| compound | symmetry | system | functional | remark | result |
|---|---|---|---|---|---|
| hydrogen interstitial defect in amorphous In-Ga-Zn oxide of metal composition In:Ga:Zn = 3:2:1 | - | H attached to Zn at a distance of 1.68 Å, q = 0, no O closer to H than the one at 2.27 Å | r2SCAN meta-GGA | a learned potential made the glass | Bader charge of H -0.18 e |
| vanadium carbide | Fm3̄m, cubic | H bound to the V vacancy, 5-fold V-coordinated H, matrix C moved away from the lattice positions | r2SCAN meta-GGA | run without spin, though r2SCAN would give the crystal moments | Bader charge of H -0.58 e; Bader volume of H 6.4 Å³ |
| V_O filled by one H in amorphous Ga-Zn-O, Ga:Zn = 1:5 | - | charge: 0, H–Ga bonds: 1.64 Å and 1.73 Å, nearest O to H: 2.31 Å | r2SCAN meta-GGA | a learned potential made the glass | Bader charge of H -0.45 e |
| ruthenium dioxide | P4₂/mnm, tetragonal | hydrogen interstitial, lowest-energy site, H coordinated by 1 O | r2SCAN meta-GGA | run without spin, though r2SCAN would give the crystal moments | Bader charge of H 0.65 e; Bader volume of H 1.3 Å³ |
| single H atom inserted into amorphous W₂N | - | in one cell, at the highest saddle of the easiest endless path, with nearby atoms W 1.77, W 1.90, W 1.91, W 2.24 Å away | r2SCAN meta-GGA | a learned potential made the glass | Bader charge of H -0.51 e; rough partial volume of H 2.5 Å³; largest displacement of a host atom (one of W) 0.18 Å |
| aluminum antimonide | F4̄3m, cubic | H interstitial at the (111) intrinsic stacking fault, defect charge of +1 | r2SCAN meta-GGA | - | Bader charge of H (on the lowest site in the fault) -0.56 e; distance from H to its nearest atom (on the lowest site in the fault) 1.776 Å; Bader charge of H (far from the fault) -0.56 e; distance from H to its nearest atom (far from the fault) 1.773 Å |
| interstitial H in amorphous In-Ga-Zn oxide (In:Ga:Zn = 1:1:4) | - | charge 0, with H bonded to Zn at 1.72 Å, Zn at 1.76 Å, and 2.41 Å from the nearest O | r2SCAN meta-GGA | a learned potential made the glass | Bader charge of H -0.22 e |
| V_O filled by one H in amorphous In-Ga-O, In:Ga = 1:5 | - | charge: 0, H–Ga bonds: 1.66 Å and 1.71 Å, nearest O to H: 2.46 Å | r2SCAN meta-GGA | a learned potential made the glass | Bader charge of H -0.47 e |